Task: estimate the rSCAN result for marcasite-type RuAs2 (space group Pnnm).
Answer: hole effective mass mh* harmonically averaged over directions 0.288 m_e

Q: What does mBJ give for CSe₃Zn (space group R3̄c)?
A: The hole effective mass mh* harmonically averaged over directions is 0.582 m_e.

Q: What does PBE give for Al₅Ti₂W (space group P4/mmm)?
A: The electronic density of states near the Fermi level (within about 0.2 eV) is 0.521 states/eV per atom.

Q: What does r2SCAN+D3(BJ) give for CdS (space group P6₃mc) (lattice fixed to that of CdSe)?
A: The calculated band-gap energy is 1.33 eV.
Measurements on unstrained CdS (P63mc) find a band gap of 2.42 eV (bulk).

Q: What does HSE06 give for arsenopyrite-type AsRuS?
A: The calculated band-gap energy is 1.65 eV.
As measured, it has an optical gap of 1.2 eV (arsenopyrite type, 298 K, approximate, diffuse reflectance).

Q: What does PBEsol give for AgNiSn₂ (space group P3̄m1)?
A: The electronic density of states near the Fermi level (within about 0.2 eV) is 0.411 states/eV per atom, the average Fermi velocity is 7.979 10⁵ m/s, the G_VRH is 37.74 GPa, the Young's modulus (Voigt–Reuss–Hill average) is 100.2 GPa, the elastic stiffness constant C11 is 138.3 GPa and the elastic stiffness constant C12 is 80.01 GPa.

Task: estimate the TPSS result for B₂NP (space group P3m1) ([112̄0], [11̄00] shear strain component = +1.8%) (remark: doubtful: the gap is so narrow that the bands may be crossed or inverted).
Answer: calculated minimum direct band gap 0.798 eV

Q: What does PET-OMat-S (machine-learned potential) give for GeMgY (space group P6₃/mmc)?
A: The G_VRH is 42.29 GPa, the Young's modulus (Voigt–Reuss–Hill average) is 103.5 GPa, the Poisson's ratio (Voigt–Reuss–Hill average) is 0.223, the isotropic aggregate VP is 5.016 km s⁻¹, the isotropic aggregate VS is 2.995 km s⁻¹ and the θD from elastic constants is 353.2 K.